Computed values

Compound; Space group; Functional; Result
RbEuS2; R-3m, #166; r2SCAN+rVV10; "bulk over shear modulus 1.74; longitudinal sound speed 4.06 km/s; transverse sound speed 2.32 km/s; mean sound speed 2.57 km/s; Debye temperature 251 K; minimum lattice thermal conductivity 0.52 W/(m K)"
Y6Si2SbSe3; C2/m; r2SCAN+rVV10; "interband ε2 (0.5 eV) 0.68; interband ε2 (0.75 eV) 1.0; interband ε2 (1 eV) 4.1; interband ε2 (1.25 eV) 8.5; interband ε2 (1.5 eV) 11; interband ε2 (2 eV) 9.6"
Sr2GeS4; Ama2, #40; r2SCAN+rVV10 shifted to the HSE06 gap; "refractive index at 589 nm (along a) 2.26; refractive index at 589 nm (along b) 2.23; refractive index at 589 nm (along c) 2.29"
La8Co3Zn2; P2/m, #10; DFT-r2SCAN; "electrons per atom (filled shells, La 5d) 2.4; band centre from the Fermi level (filled shells, La 5d) -1.46 eV; electrons per atom (filled shells, La 4f) 0.2; band centre from the Fermi level (filled shells, La 4f) -1.38 eV; electrons per atom (filled shells, Co 3d) 7.9; band centre from the Fermi level (filled shells, Co 3d) -1.74 eV"
PrBi; P4/mmm; r2SCAN+rVV10; volume 30.9 Å³ per atom
CaInPuBr6; P-31c, #163; r2SCAN+U; net magnetic moment 0.56 μB per atom
NbCu; Cmcm, #63; DFT-r2SCAN; "quadrupole coupling size (Cu) 7.29 MHz; highest NQR line (Cu) 3.65 MHz"
C14H13CuN3OS; P-1, #2; DFT-HSE06; calculated band gap 2.94 eV